Computed values

Q: What does ωB97X-D3(BJ) give for the reactant complex of the gas-phase protolysis Ta(NH2)I4 + NH3 → Ta(NH2)2I3 + HI (singlet)?
A: The r_Ta–I (bond cleaved in the reaction) is 2.71 Å, the Ta-I MBO (bond broken on reaction) is 1.08, the r_H–N (bond cleaved in the reaction) is 1.02 Å, the H-N MBO (bond broken on reaction) is 0.95, the Ta–N distance (bond formed in the reaction) is 2.37 Å and the Mayer bond order (MBO) of the Ta–N bond created during the reaction is 0.43.

Q: What does ωB97X-D3(BJ) give for the gas-phase formation of Ta(CH3)4I and Al(CH3)2I from Ta(CH3)3I2 and Al(CH3)3 via ligand exchange?
A: The r(Ta–I) of the reacting bond in the first reactant is 2.67 Å, the Mayer bond order of the first reactant's reacting tantalum–iodine bond is 1.14, the q(Ta) (Hirshfeld, reactant 1) is 0.61 e, the R_Al–C (reacting bond in reactant 2) is 1.96 Å, the Mayer bond order (MBO) of the reactive Al–C bond in the second reactant is 1.05 and the Hirshfeld partial charge on the Al atom of the second reactant is 0.59 e.

Task: estimate the ωB97X-D3(BJ) result for the gas-phase formation of TaClI4 and SiCl3I from TaI5 and SiCl4 via ligand exchange.
Answer: r(Ta–I) of the reacting bond in the first reactant 2.61 Å, Mayer bond order of the first reactant's reacting tantalum–iodine bond 1.26, q(Ta) (Hirshfeld, reactant 1) 0.34 e, R_Si–Cl (reacting bond in reactant 2) 2.02 Å, Mayer bond order (MBO) of the reactive Si–Cl bond in the second reactant 1.25 and Hirshfeld partial charge on the Si atom of the second reactant 0.34 e

Task: estimate the ωB97X-D3(BJ) result for the gas-phase insertion TaI5 + SiHCl → Ta(SiHClI)I4.
Answer: r(Ta–I) of the reacting bond in the first reactant 2.61 Å, Mayer bond order of the first reactant's reacting tantalum–iodine bond 1.26 and q(Ta) (Hirshfeld, reactant 1) 0.34 e

Task: estimate the ωB97X-D3(BJ) result for the pre-reactive complex for gas-phase ligand exchange between TaHI4 and AlH3 to form TaH2I3 and AlH2I (calculated as a singlet).
Answer: r_Ta–I (bond cleaved in the reaction) 2.64 Å, Ta-I MBO (bond broken on reaction) 1.29, r_Al–H (bond cleaved in the reaction) 1.72 Å, Al-H MBO (bond broken on reaction) 0.40, Ta–H distance (bond formed in the reaction) 1.88 Å and Mayer bond order (MBO) of the Ta–H bond created during the reaction 0.50